{"compound": "C₂Hf₃N₃Zr₂ (1 1 0)", "space_group": "I4mm, tetragonal", "system": "9.1 Å thin film", "method": "SOGGA", "remark": "doubtful: it includes the strain energy of another functional's geometry", "surface energy γ [J m⁻²]": 1.8}
{"compound": "Ag₆NiPt₃Y₆", "space_group": "P6̄, hexagonal", "method": "DFT (r2SCAN)", "V/N [Å³ per atom]": 21}
{"compound": "AlCuSe₂", "space_group": "R3m, rhombohedral", "system": "Pb_Al defect, 1 out of 7", "method": "DFT (r2SCAN)", "near-Fermi-level density of states (DOS, window half-width ≈ 0.4 eV) [states/eV per atom]": 0.168}
{"compound": "CdZn2SeTe2", "space_group": "I-4m2", "system": "(100) surface, 10.7 Å film", "method": "hybrid DFT (HSE06)", "IP [eV]": 5.7}
{"compound": "CoCu₃Ni (1 1 0)", "space_group": "I4mm, tetragonal", "system": "7.0 Å thin film", "method": "DFT (r2SCAN)", "surface energy γ [J m⁻²]": 2.0}
{"compound": "CoNiRu (1 0 0)", "space_group": "C2/m, monoclinic", "system": "5.2 Å thin film", "method": "hybrid DFT (HSE06)", "remark": "doubtful", "electron work function [eV]": 3.8}
{"compound": "La2IrPd3Ga4", "space_group": "P-4m2", "system": "neutral Pd-on-La antisite, 30-atom cell, from the pure elements", "method": "r2SCAN+SOC", "remark": "doubtful: it includes the strain energy of another functional's geometry", "E_f [eV]": 3.0}
{"compound": "Ga₅MgO₈", "space_group": "F4̄3m, cubic", "method": "PBEsol+D3(BJ)", "remark": "doubtful: it includes the strain energy of another functional's geometry", "heat of formation [eV/atom]": -2.0}